Computed values

With DFT-PBEsol, we obtain for Ba3V2O3S4 (space group P63) a near-Fermi-level density of states (DOS, window half-width ≈ 0.4 eV) of 0.270 states/eV per atom, a spin polarization P close to the Fermi level of 69.01 % and a largest on-site spin moment of 1.478 μ_B.

With DFT-r2SCAN, we obtain for the point defect S<sub>i</sub><sup>0</sup> in Rh<sub>3</sub>S<sub>8</sub> (space group R-3) (33-atom supercell) a maximum atomic displacement in the host lattice of 0.246 Å.

Calculations on ZrHfC (space group P3m1) with DFT-PBEsol yield a wavenumber of the lowest-lying optical phonon at the Brillouin zone centre (negative if imaginary) of 155.7 1/cm.

With DFT-r2SCAN, we obtain for Ga<sub>2</sub>InZn<sub>9</sub>Ca<sub>3</sub> (space group Fmm2) a near-Fermi-level density of states (DOS, window half-width ≈ 0.4 eV) of 0.384 states/eV per atom and an energy relative to the composition-weighted average of CaZn<sub>3</sub>Ga and CaZn<sub>3</sub>In in their I4mm forms of -1.800 meV/atom.

Calculations on Ta<sub>5</sub>As<sub>2</sub>P<sub>3</sub> (space group P-6m2) with DFT-HSE06 yield a near-Fermi-level density of states (DOS, window half-width ≈ 0.4 eV) of 0.114 states/eV per atom.

Calculations on a substitutional vanadium impurity at the gallium site in GaP (site fraction 1/27) with r2SCAN+rVV10 yield a substitution energy of 0.7 eV.

With optB88-vdW, we obtain for the point defect Vac<sub>Ti</sub><sup>0</sup> in NiV<sub>2</sub>TiSi<sub>2</sub> (space group R-3m) (24-atom supercell) a near-Fermi-level density of states (DOS, window half-width ≈ 0.4 eV) of 1.204 states/eV per atom.

Experimentally, bulk ZnAs2 (P21/c) has a band gap of 0.9 eV (298 K). Calculations on the (001) face of ZnAs<sub>2</sub> (space group P4<sub>3</sub>2<sub>1</sub>2) (4.8 Å thick) with PBEsol+U yield a calculated smallest valence-to-conduction band gap at the same k-point of 1.625 eV.

With rev-vdW-DF2, we obtain for Sn<sub>3</sub>Zn<sub>4</sub>AuSr<sub>2</sub> (space group C222) a near-Fermi-level density of states (DOS, window half-width ≈ 0.4 eV) of 0.325 states/eV per atom.

With DFT-r2SCAN, we obtain for a neutral Au-on-Mg antisite in Mg2Pd9Au (space group P4/mmm) (24-atom cell) a near-Fermi-level density of states (DOS, window half-width ≈ 0.4 eV) of 0.863 states/eV per atom.

With DFT-HSE06, we obtain for the (110) face of SnPt<sub>2</sub>LaP (space group P4/nmm) (4.5 Å thick) a calculated bandgap of 0.0 eV.

Calculations on La<sub>2</sub>SeS (space group P4/mmm) with PET-OMat-S (machine-learned potential) yield an atomic volume of 27 A^3/atom.